Computed values

Q: What does WC give for Co3 Fe1 Sc2 (R-3m, rhombohedral) (+0.8% biaxial strain in the (0001) plane)?
A: The density of states within about 0.2 eV of the Fermi energy is 1.158 states/eV per atom, the spin polarisation near the Fermi level is -17.47 % and the largest on-site spin moment is 1.923 μ_B.